DFT results

Task: estimate the ωB97M-V//ωB97X-D3(BJ) result for gaseous YCp2(SH) (name: bis(cyclopentadienyl)(sulfanyl)yttrium).
Answer: contribution of sulfur 3p atomic orbitals to the molecular orbital that loses an electron on vertical ionization 89 %, contribution of yttrium 4d atomic orbitals to the molecular orbital that loses an electron on vertical ionization 9 % and RMS radius of the vertically ionized orbital 1.4 Å